Simulation summary

Task: estimate the OFR2 result for hexagonal ScSb (space group P6₃/mmc, hexagonal) (remark: doubtful).
Answer: near-Fermi-level density of states (DOS, window half-width ≈ 0.4 eV) 0.196 states/eV per atom